- OH-terminated amorphous SiO$_2$ (4.1 OH nm⁻²), reaction O-H* + CoCp2 → O-Co(C5H5)* + CpH (CoCp2 = bis(cyclopentadienyl)cobalt), cell footprint 1.45 nm², gas pressure set to 10 Pa: transition-state theory on optB88-vdW//r²SCAN+rVV10 (remark: r2SCAN+rVV10 missed its lab check on sticking probabilities; a spin crossing wasn't calculated; its electronic state is in doubt; one patch of a glass that a learned potential made; other bonds change too; the slab has a lower form) log10 of the net rate per site in s⁻¹, ignoring competing reactions (150 °C) -2.9, log10 of the net rate per site in s⁻¹, ignoring competing reactions (250 °C) -1.4, log10 of the net rate per site in s⁻¹, ignoring competing reactions (350 °C) -0.4, log10 of the net rate per site in s⁻¹, ignoring competing reactions (450 °C) 0.2